Within binary-encounter-Bethe (BEB) theory on G0W0 levels//ωB97X-D3(BJ), gaseous AlMe2(Me-amd) (name: (N,N'-dimethylacetamidinato)dimethylaluminium) (remark: not checked against measurements) is found to have a rate coefficient for ionization by electron impact (Maxwell–Boltzmann distribution, k_BT_e = 2 eV) of 7.9e-16 m³/s, a rate coefficient for ionization by electron impact (Maxwell–Boltzmann distribution, k_BT_e = 3 eV) of 5.8e-15 m³/s, a rate coefficient for ionization by electron impact (Maxwell–Boltzmann distribution, k_BT_e = 5 eV) of 3.6e-14 m³/s and a rate coefficient for ionization by electron impact (Maxwell–Boltzmann distribution, k_BT_e = 10 eV) of 1.8e-13 m³/s.